As1 Cd1 Pb1 Sb1 (I2<sub>1</sub>2<sub>1</sub>2<sub>1</sub>) | hybrid DFT (HSE06) (remark: doubtful: it includes the strain energy of another functional's geometry) | ΔE<sub>f</sub> 0.00 eV atom⁻¹
MgNi2O5 (Cmcm), spins ferromagnetic | GAM | D(E) averaged from about 0.4 eV below to about 0.4 eV above E<sub>F</sub> 0.491 states/eV per atom | spin polarization near the Fermi level -31.92 % | maximum atom-resolved spin moment 0.974 μB
VFe8 (I4/mmm) | TM (remark: doubtful) | D(E) averaged from about 0.2 eV below to about 0.2 eV above E<sub>F</sub> 0.627 states/eV per atom | spin polarization near the Fermi level 23.28 % | maximum atom-resolved spin moment 2.170 μB
C2 Cu1 N2 Se2 (C2/m) | SOGGA11 | D(E) averaged from about 0.2 eV below to about 0.2 eV above E<sub>F</sub> 0.436 states/eV per atom | maximum atom-resolved spin moment 0.000 μB